Calculated properties

r2SCAN+U predicts that CrMoO4 in Cmmm has a highest magnetic moment on any atom of 2.43 Bohr magnetons, a magnetization of 0.73 T and a ferromagnetic stabilization energy relative to the lowest competing magnetic order of 23 meV per magnetic atom.
r2SCAN+rVV10 predicts that NiNbO3 in P-1 has a highest magnetic moment on any atom of 1.58 Bohr magnetons, a magnetization of 0.00 T and a ferromagnetic stabilization energy relative to the lowest competing magnetic order of -18 meV per magnetic atom.
DFT-r2SCAN gives ScTi3Ni3Pt9 in C2/m a highest magnetic moment on any atom of 0.28 Bohr magnetons, a magnetization of 0.03 T, an absolute DOS spin polarization at EF of 58 % and a ferromagnetic stabilization energy relative to the lowest competing magnetic order of 6 meV per magnetic atom.
DFT-r2SCAN predicts that MnAl2Ge in P4/nmm has a highest magnetic moment on any atom of 3.11 Bohr magnetons, a magnetization of 0.00 T, an absolute DOS spin polarization at EF of 0.00 % and a ferromagnetic stabilization energy relative to the lowest competing magnetic order of -8 meV per magnetic atom.